LAK on r²SCAN geometries run on Ga2O3 in the amorphous state, O atom (bonded to 3 Ga; 2.66 Å from the defect) at interstitial H (charge -1; as a hydroxyl; nearest metals Ga at 2.4 Å, Ga at 2.5 Å, Ga at 2.6 Å, Ga at 2.6 Å and Ga at 2.9 Å) (remark: such values missed their lab check; a learned potential made the glass; metals trap two of the electrons; includes a lasting rearrangement of the glass) finished: ¹⁷O quadrupole coupling constant (C_Q) = 5.73 MHz
r²SCAN run on low-density non-crystalline InGaZnO4 (mass density 5.53 g/cm³), O atom (bonded to 3 In and 1 Zn; 3.80 Å from the defect) at an O vacancy with one H 2.5 Å away (charge -1; as H on metal; the missing O was bonded to 4 In; the metals nearest to the vacant site are In at 1.9 Å, In at 2.0 Å, In at 2.5 Å, In at 2.7 Å and Ga at 3.6 Å) (remark: such values missed their lab check; a learned potential made the glass; metals trap two of the electrons, and in HSE06 such forms are almost never as stable as charge +1; includes a lasting rearrangement of the glass) finished: ¹⁷O quadrupole coupling constant (C_Q) = -1.38 MHz, EFG asymmetry parameter η = 0.74
LAK on r²SCAN geometries run on a-InGaZnO (In:Ga:Zn = 2:3:1), O atom (bonded to 1 In, 1 Ga and 2 Zn; 2.80 Å from the defect) at interstitial H (charge -1; as a hydroxyl; nearest metals Ga at 2.4 Å, Zn at 2.6 Å, In at 2.8 Å, Ga at 3.0 Å and Ga at 3.1 Å) (remark: such values missed their lab check; a learned potential made the glass; metals trap two of the electrons, and in HSE06 such forms are almost never as stable as charge +1; includes a lasting rearrangement of the glass) finished: ¹⁷O quadrupole coupling constant (C_Q) = 2.43 MHz
r²SCAN run on amorphous Ga-Zn oxide (Ga:Zn = 5:1), O atom (of a hydroxyl; neighbours Ga at 2.03 Å (which has 5 O), Zn at 2.09 Å (5 O), Ga at 2.10 Å (4 O); H at 1.009 Å; 1.01 Å from the defect) at interstitial H (charge -1; as a hydroxyl; nearest metals Ga at 2.3 Å, Ga at 2.4 Å, Ga at 2.4 Å, Zn at 2.7 Å and Ga at 3.1 Å) (remark: such values missed their lab check; a learned potential made the glass; metals trap two of the electrons; includes a lasting rearrangement of the glass) finished: ¹⁷O quadrupole coupling constant (C_Q) = 5.31 MHz, EFG asymmetry parameter η = 0.54
r²SCAN with semicore states run on amorphous Ga-Zn oxide (Ga:Zn = 1:2), O atom (bonded to 1 Ga and 2 Zn at 1.83 to 1.94 Å), defect-free, quenched sample 7 (remark: such values missed their lab check; a learned potential made the glass) finished: ¹⁷O quadrupole coupling constant (C_Q) = 5.49 MHz
r²SCAN with semicore states run on a-InGaZnO (In:Ga:Zn = 1:4:1), O atom (bonded to 1 In and 2 Ga at 1.88 to 2.05 Å), melt-quench model no. 3, without defects (remark: such values missed their lab check; a learned potential made the glass) finished: ¹⁷O quadrupole coupling constant (C_Q) = 5.16 MHz
HSE06 on r²SCAN geometries run on a-InGaZnO (In:Ga:Zn = 10:1:1), O atom (bonded to 3 In and 1 Ga; to 2 In and 1 Ga without the defect; 3.77 Å from the defect) at interstitial H (charge +1; as a hydroxyl; nearest metals Ga at 2.4 Å, In at 2.6 Å, In at 2.8 Å, In at 2.9 Å and Zn at 3.2 Å) (remark: such values missed their lab check; a learned potential made the glass; includes a lasting rearrangement of the glass) finished: ¹⁷O quadrupole coupling constant (C_Q) = -2.90 MHz
LAK on r²SCAN geometries run on amorphous In-Ga-Zn oxide (In:Ga:Zn = 2:1:3), O atom (of a hydroxyl; neighbours Zn at 1.95 Å (which has 4 O), Zn at 2.03 Å (5 O), In at 2.40 Å (5 O); H at 0.970 Å; 0.97 Å from the defect) at interstitial H (charge -1; as a hydroxyl; nearest metals Zn at 2.5 Å, Zn at 2.5 Å, In at 2.7 Å, Ga at 2.7 Å and Zn at 3.2 Å) (remark: such values missed their lab check; a learned potential made the glass; it may ionize in a larger cell; metals trap two of the electrons, and in HSE06 such forms are almost never as stable as charge +1) finished: ¹⁷O quadrupole coupling constant (C_Q) = -6.40 MHz, EFG asymmetry parameter η = 0.52
r²SCAN run on amorphous In2O3, O atom (bonded to 4 In; 3.82 Å from the defect) at interstitial H (charge +1; as a hydroxyl; nearest metals In at 2.4 Å, In at 2.6 Å, In at 2.7 Å, In at 2.9 Å and In at 3.0 Å) (remark: such values missed their lab check; a learned potential made the glass) finished: ¹⁷O quadrupole coupling constant (C_Q) = 1.69 MHz, EFG asymmetry parameter η = 0.73
HSE06 on r²SCAN geometries run on amorphous indium gallium oxide with an atomic In:Ga ratio of 1:5, O atom (bonded to 1 In and 2 Ga; 3.41 Å from the defect) at interstitial H (charge +1; as a hydroxyl; nearest metals Ga at 2.3 Å, Ga at 2.5 Å, Ga at 2.6 Å, Ga at 3.0 Å and Ga at 3.2 Å) (remark: such values missed their lab check; a learned potential made the glass) finished: ¹⁷O quadrupole coupling constant (C_Q) = 4.27 MHz
HSE06 on r²SCAN geometries run on amorphous indium zinc oxide with an atomic In:Zn ratio of 1:1, O atom (bonded to 1 In and 3 Zn; 3.13 Å from the defect) at an O vacancy with one H 2.3 Å away (charge -1; as H on metal; the missing O was bonded to 1 In and 3 Zn; the metals nearest to the vacant site are In at 1.9 Å, Zn at 2.0 Å, Zn at 2.2 Å, Zn at 2.2 Å and In at 3.0 Å) (remark: such values missed their lab check; a learned potential made the glass; it may ionize in a larger cell; metals trap two of the electrons, and in HSE06 such forms are almost never as stable as charge +1) finished: ¹⁷O quadrupole coupling constant (C_Q) = -1.75 MHz
r²SCAN run on a-InGaZnO (In:Ga:Zn = 1:3:6), O atom (bonded to 1 In and 2 Ga; 3.62 Å from the defect) at an O vacancy (charge +2; the missing O was bonded to 1 Ga and 3 Zn; nearest metals Zn at 2.0 Å, Zn at 2.5 Å, Zn at 2.8 Å, Zn at 2.8 Å and Ga at 3.0 Å) (remark: such values missed their lab check; a learned potential made the glass; includes a lasting rearrangement of the glass) finished: ¹⁷O quadrupole coupling constant (C_Q) = 5.16 MHz, EFG asymmetry parameter η = 0.29